gallium nitride (No. 186), (10-10) cleavage with Li occupying interstitial sites on the fracture plane, wurtzite structure, 1.51 Li per nm² or 1 per 4 primitive cells of the plane, neutral cell, cut between atomic planes 1.84 Å apart, with Ga and N outermost on both sides / r²SCAN (remark: not checked against measurements) / change in the work of rigid separation from the pure host value, per lithium atom: -2.50 eV / critical cleavage stress σc for rigid separation: 33.5 GPa / relative change in peak traction with respect to the pure crystal: -10.3 %